{"formula": "Si", "sg": "I-43m", "experimental value": "Si (α): band gap = 1.1 eV", "xc": "GGA-PBE", "calculated E_g [eV]": 1.34}